Calculated properties

triclinic C2H6N10S2 (No. 2), P = 1.5 GPa by rVV10 => lowest optical phonon at the zone centre (negative if imaginary) 101.0 cm⁻¹
tetragonal AuCu2Li (No. 119) by PBEsol => lowest optical phonon at the zone centre (negative if imaginary) 108.4 cm⁻¹
triclinic CoNiAl12 (No. 2), uniaxial [001] strain of +2.4% by r2SCAN => lattice constant a 5.327 Å, lattice constant b 5.445 Å, lattice constant c 8.316 Å, density 3.453 g/cm³, mean distance to the nearest neighbour 2.525 Å, shortest distance from Al to its first shell of neighbours 2.439 Å
ZnAl2SiN4 (Pm) by rev-vdW-DF2 (remark: doubtful: it includes the strain energy of another functional's geometry) => formation energy -1.20 eV/atom
triclinic C6H6N4O2 (No. 2) by LDA => calculated smallest direct gap 2.314 eV
cubic InTi4NiSe8 (No. 216) by PBEsol => formation energy -0.95 eV/atom
trigonal ordered NaTaSe1.5S0.5 (No. 156), (0001) biaxial strain, ε = +1% by GLLB-SC => mean electron effective mass 0.58 m_e
tetragonal Co2CuAl3 (No. 123), (100) biaxial strain, ε = +0.75% by BEEF-vdW => density of states within about 0.2 eV of the Fermi level 0.444 states/eV per atom, energy relative to the unstrained cell 1.042 meV/atom, mean in-plane stress, positive in tension 1.795 GPa
B2 cadmium oxide by HSE06 => calculated band gap 0.00 eV; vs measured: CdO (phase not stated): band gap = 0.84 eV (low-temperature data where available)
Ti3V2Hf3 (Immm) by WC => calculated band gap 0.00 eV
monoclinic ordered In0.5Al0.5P0.75Sb0.25 (No. 8) by PBEsol+D3 => formation energy -0.29 eV/atom
tetragonal Zn2InBi2 (No. 139) by PBEsol (remark: without LO-TO splitting) => highest zone-center phonon frequency 150 cm-1
rhombohedral GaBPAs (No. 160) by DD-RSH-CAM => calculated smallest direct gap 1.889 eV
CaF2 (Fm-3m), +1% uniaxial strain along [111] by r2SCAN => hole mass (harmonic mean over directions) 1.991 m_e, energy relative to the unstrained cell 0.383 meV/atom, uniaxial stress, positive in tension 0.912 GPa
rhombohedral Ir3PtMn (No. 160), P = 2.5 GPa by BLYP => density of states within about 0.2 eV of the Fermi level 1.093 states/eV per atom, spin polarisation near the Fermi level 4.52 %, largest spin moment on one atom 1.195 μB
rhombohedral Ge6SnSe8 (No. 148), shear strain of +3.6% between the [1-100] and [0001] directions by HSE06 => calculated band gap 0.84 eV
monoclinic LiFeBr2I2 (No. 5) by HSE06 => shortest distance from I to its first shell of neighbours 2.551 Å, longest distance from I to its first shell of neighbours 2.814 Å
cubic Hf4BC3 (No. 221), uniaxial [111] strain of +1.6% by PBEsol => volume 12.7 Å³/atom
orthorhombic CsLaCdTe3 (No. 63) by PET-MAD-S 1.6+D3(BJ) (machine-learned potential) => formation energy -1.39 eV/atom
VPtS3Se (P3m1), spins ferromagnetic by rev-vdW-DF2 => density of states within about 0.4 eV of the Fermi level 0.451 states/eV per atom, spin polarisation near the Fermi level 55.42 %, largest spin moment on one atom 1.103 μB
orthorhombic Ni2Pt2Al5Si3 (No. 42) by r2SCAN => formation energy -0.68 eV/atom
tetragonal Co2VSi2 (No. 139), in the unit cell of Co2ZrSi2 by WC => calculated band gap 0.00 eV
trigonal TcCl6 (No. 162) by r2SCAN => net magnetic moment 0.14 μB/atom
cubic Hf3N4 (I-43d), -3% biaxial strain in the (110) plane by PBEsol => energy relative to the unstrained cell 32.40 meV/atom, mean in-plane stress, positive in tension -17.16 GPa